At the scalar-relativistic ωB97M-V level, the manganese–tungsten neutral-atom pair in isolation (lowest electronic state found, relative to the separate atoms) (remark: not checked against measurements; lacks spin-orbit coupling, which matters here) shows an interaction energy at a separation of 1 Å of 122.7 eV, an interaction energy at a separation of 1.1 Å of 71.11 eV, an interaction energy at a separation of 1.2 Å of 40.67 eV, an interaction energy at a separation of 1.3 Å of 22.68 eV, an interaction energy at a separation of 1.4 Å of 12.41 eV and an interaction energy at a separation of 1.5 Å of 6.831 eV.
According to ωB97M-V/SMD//B3LYP-D4, Si-N bond breaking by acid hydrolysis (H3O⁺ in water, Si3N4 cluster model Si(NHSiH3)F2-NHSiH3) (3 further explicit waters, etchant at 1 mol/L, associative path) (remark: this method missed its lab check) has an electronic energy of the reactant complex relative to the isolated reactants of -23.5 kJ/mol, an electronic energy of transition state 1 (silicon–oxygen bond formation) referenced to the infinitely separated reactants of -2.3 kJ/mol, an electronic energy of formation of the first intermediate (adduct) from the isolated reactants of -47.4 kJ/mol, an electronic energy of the second saddle point (H transfer) relative to the separated-reactant asymptote of -44.7 kJ/mol, an electronic energy of the second intermediate (adduct) relative to the isolated reactants of -57.2 kJ/mol and a relative electronic energy of TS3 (Si-N scission, separated reactants set to zero) of -28.4 kJ/mol.
At the RPBE level, the W adatom on Si-terminated W5Si3-type W5Si3(100) (ideal cut, lowest-energy termination) (remark: the same calculation in r2SCAN missed its lab check on pure metals' adatoms; may include the magnetism of the slab's underside; uses lower magnetic states in which it wasn't relaxed) shows a migration energy barrier in the [001] direction of 1.53 eV and an activation energy Q for [001] diffusion, formation plus migration, at exact stoichiometry and 300 °C of 2.14 eV.
At the transition-state theory on rev-vdW-DF2//r2SCAN+rVV10 level, the reaction [C2H3O2]* + Mo(MeCp)(CO)2(NO) → [C2H3O2]Mo(MeCp)(CO)(NO)* + CO (Mo(MeCp)(CO)2(NO) = dicarbonyl(methylcyclopentadienyl)(nitrosyl)molybdenum) at a full inhibitor layer of acetic acid (bound by AcOH → C2H3O2* + ½ H2; 7.4 per nm²) on clean W(110) (1.48 nm² cell, gas at 10 Pa) (remark: not checked against measurements; an unconfirmed saddle; with estimated vibrations) shows a log10 of the site-normalised net rate (s⁻¹) at 150 °C, parallel reactions not considered of -21.5, a log10 of the site-normalised net rate (s⁻¹) at 250 °C, parallel reactions not considered of -18.4 and a log10 of the site-normalised net rate (s⁻¹) at 350 °C, parallel reactions not considered of -16.3.
At the optB88-vdW//r2SCAN+rVV10 level, the reaction [C4H10O3P]H* + Hf(NMe2)4 → [C4H10O3P]Hf(NMe2)3* + HNMe2 (Hf(NMe2)4 = tetrakis(dimethylamido)hafnium) at a full inhibitor layer of butylphosphonic acid (bound by BuPO3H2 + OH* → PC4H10O3* + H2O; 4.5 per nm²) on hydroxylated monoclinic ZrO2(-111), with 4.5 bridging OH per nm² (1.33 nm² cell) (remark: not checked against measurements; a product has no bond to the surface, and might desorb; other bonds change too; the reference layer relaxed to a lower form) shows a reaction energy with the products still adsorbed, referenced to the separated reactants of -1.89 eV.
At the harmonic transition-state theory on RPBE//rev-vdW-DF2 level, the reaction Cu(hfac)2* → Cu(CF3C(O)CC(CF3)O)(hfac)* + H* on Al-terminated θ-CuAl2(001) precovered with 21.9 Cu per nm² (1.83 nm² cell, hfac: hexafluoroacetylacetonate) (remark: the surface itself rearranges; counts from the reactant's rearranged layer; the layer is metastable; may be too fast, as any rise to the separated fragments isn't counted) shows a log10 of the reactive sticking coefficient at 300 °C of -16.8.
At the rev-vdW-DF2 with HSE06 band edges level, a Ru-for-Al substitution (RuAl) in rhombohedral perovskite lanthanum aluminium oxide (with the pure elements as reservoirs) (remark: not checked against measurements) shows a defect formation energy at mid-gap of 6.84 eV and a preferred defect charge q with the electron chemical potential at mid-gap of 0.00 e.
According to r²SCAN, the fcc-Cu(111)/melt-quenched-TaN/fcc-Cu(111) stack with a barrier of about 10 Å (the lowest in energy of 3 small samples, listed from the bottom up, close-packed rows parallel, the two leads aligned) (remark: this method missed its lab check; a learned potential made the glass) has a rigid W_sep at the weakest rigid cut of 2.69 J m⁻², a W_sep (relaxed) at the weakest rigid cut of 2.09 J m⁻², a W_sep (rigid), lower Cu to TaN of 3.73 J m⁻² and a rigid W_sep between the TaN and the upper Cu of 2.69 J m⁻².
At the rev-vdW-DF2//r2SCAN+rVV10 level, the reaction 1/2 I2(g) → I(surface) on initially bare Cu(111), after adsorbing 1.5 I per nm² (0.66 nm² cell) (remark: r2SCAN+rVV10 missed its lab check) shows a mean ΔE_rxn from zero up to this coverage of -1.70 eV.
According to r²SCAN, the hcp Ru(0001) / Al-terminated θ-CuAl2(110) junction (listed from the bottom up, matched at 13:4 surface cells, strained by up to 0.8%, each crystal's close-packed rows turned from the last one's by 14°) (remark: an idealized interface) has an interlayer spacing between the lower Ru and the upper CuAl2 of 1.98 angstrom, a smallest Ru–Al spacing between the lower Ru and the upper CuAl2 of 2.35 angstrom and a smallest Ru–Cu spacing between the lower Ru and the upper CuAl2 of 2.55 angstrom.
At the r²SCAN level, Al–vacancy pair on the Pt sublattice in Al1 Pt1 (No. 198) (remark: not checked against measurements) shows a migration volume ΔVm of 5.8 Å3, an attempt frequency from Vineyard theory of 17 THz and a modulus of the transition state's imaginary vibrational frequency of 2.6 THz.
According to ωB97M-V//ωB97X-D3(BJ), the gas-phase dissociative ionization e⁻ + Ru(C2Me2)(CO)3 → Ru(CO)3⁺ + MeC≡CMe + 2 e⁻ (C2Me2: 2-butyne) (remark: not checked against measurements; far from the other functionals) has a thermochemical reaction threshold ΔE(0 K) of 8.99 eV.
According to rev-vdW-DF2//r2SCAN+rVV10, dichlorobis(cyclopentadienyl)hafnium adsorbed on a full inhibitor layer of (dimethylamino)trimethylsilane (bound by SiMe3(NMe2) + H* → SiC3H9* + C2H7N; 2.5 per nm²) on amorphous HfO2 film surface with an areal OH density of 6.7/nm² (1.19 nm² cell) (remark: not checked against measurements; one patch of a glass that a learned potential made) has a molecular ΔE_ads (negative for binding) of -0.66 eV.
According to rev-vdW-DF2, the reaction H2* + F* → HF* + H* on Mo/Si-terminated tetragonal MoSi2(110) has a H–H distance at the transition state (breaking bond) of 1.16 angstrom, a dTS(H-F), forming bond of 1.10 angstrom, an imaginary frequency of the transition state (magnitude, rigid slab) of 291 cm^-1, a Bader charge on the adsorbate in the transition state (net) of -0.61 e and an E_ZPE(TS) − E_ZPE(IS) of -0.03 eV.
At the harmonic transition-state theory on rev-vdW-DF2 level, Ta(CH3)2Cl2(ads) → Ta(CH3)Cl2(ads) + CH3(ads) on Al3Ta(110) with Al termination (remark: this method missed its lab check on barriers) shows a base-10 logarithm of the forward reaction rate constant in s⁻¹ at 200 °C of 7.2, a base-10 logarithm of the forward reaction rate constant in s⁻¹ at 300 °C of 8.3, a base-10 logarithm of the forward reaction rate constant in s⁻¹ at 400 °C of 9.0 and a log10(k_rev/s⁻¹) at 300 °C, per site at unit coverages of 7.9.
At the r2SCAN+rVV10 level, one triplet O2 molecule in amorphous porous organosilicate (SiCOH) with a 2:3 molar ratio of methyl groups to silicon (Si27C18O45H54 structural model) (at one cell's lowest site, centred 3.1 Å from the nearest atom of the undisturbed glass, closest contact O to H 2.83 Å, at rest) (remark: the glass is a bond-switching model; the search can miss sites where the gas takes an electron or reacts) shows a net Bader charge on the molecule of -0.01 e, a spin moment on the molecule normalized to the free-molecule value of 0.99, a molecular bond distance d_mol of 1.223 angstrom, a displacement of the most displaced atom of the amorphous host of 0.07 angstrom and a host strain energy of 0.00 eV.
According to r²SCAN, the Σ = 33 (118) STGB (misorientation axis [1-10]) in bcc tantalum has a distance from the center of the largest interstitial hole to the nearest nucleus of 2.07 angstrom.
At the r²SCAN level, substitutional Sn on an Zn site with added H near the amorphous Al2O3/amorphous InGaZn4O7 interface (6.8 Å into the amorphous InGaZn4O7 from interface 1) (remark: one site in one model; not checked against measurements) shows a ΔE of the passivation reaction with H2 molecules as reference, EF = midgap of a-InGaZn4O7 (ΔE < 0 exothermic) of -0.83 eV.
At the r²SCAN level, an O atom (bonded to 1 In, 1 Ga and 1 Zn at 1.84 to 2.09 Å) in amorphous In-Ga-Zn-O (In:Ga:Zn = 4:2:3) (defect-free, quenched sample 2) (remark: such values missed their lab check; a learned potential made the glass) shows a nuclear quadrupole coupling constant C_Q of ¹⁷O of 5.39 MHz and a quadrupolar asymmetry parameter ηQ of 0.26.
At the DD-RSH-CAM level, a C interstitial (C_i) in orthorhombic germanium(II) selenide (remark: a charge may not be stable; a lower state may be missing; a further charge may be stable; this method missed its lab check) shows a highest stable defect charge state of 2 e.
At the r2SCAN+rVV10 level, acetic acid adsorbed on amorphous SiO2 with 4.1 OH per nm² (coverage 0.69 per nm², intact) (remark: one small patch, and a learned potential made the glass; the surface is metastable, as it has a lower form) shows an adsorbate charge state from Bader charge analysis (net charge, electron gain negative) of 0.02 e and an adsorption-induced change in vacuum level, ΔE_vac of 0.20 eV.
At the PBEsol on HSE06 geometries level, a N interstitial (N_i) in diamond cubic elemental silicon (No. 227) (charge 0, spin 1/2, about Cs symmetry, nucleus: N with 3 Si at 1.73 to 1.78 Å, part of the defect, 1.73 Å from the atom with the most spin) shows a ¹⁴N quadrupole coupling constant e²qQ/h of -2.20 MHz and a net unpaired spin inside the atomic Voronoi polyhedron of 0.013 electrons.
At the transition-state theory on optB88-vdW//r2SCAN+rVV10 level, (1,3-cyclohexadiene)(p-cymene)ruthenium adsorbed on a full inhibitor layer of aniline (bound by aniline → C6H6N* + ½ H2; 1.9 per nm²) on bare Ru(0001) (1.57 nm² cell) (remark: not checked against measurements; with estimated vibrations) shows an Arrhenius E_des for intact molecular desorption at 250 °C of 1.19 eV, a log10 of the rate constant for non-dissociative desorption in s⁻¹ at 150 °C of 4.7, a log10 of the rate constant for non-dissociative desorption in s⁻¹ at 250 °C of 7.4 and a log10 of the rate constant for non-dissociative desorption in s⁻¹ at 350 °C of 9.3.
At the HSE06 level, the complex formed by a H interstitial and a B-for-Si substitution (H_i–B_Si) in beta-trisilicon tetranitride (in its lowest form at each charge) (remark: the pair may not be bound; not checked against measurements) shows a V_rel (q = -2, EF = VBM) of -0.4 Å3, a relaxation volume in charge state -2 with the Fermi level at the conduction band minimum of -4.8 Å3, a ∂E^f/∂ε_biax, (001) plane, tensile ε > 0, q = -2, EF = VBM of -87 meV/%, a lowest slope of formation energy vs. tensile strain among defect orientations, uniaxial stress along [100], charge -2, Fermi level at the valence band maximum of -76 meV/% and a max. dE_f/dε over orientations (uniaxial stress ∥ [100], tensile ε > 0, q = -2, EF = E_VBM) of 4 meV/%.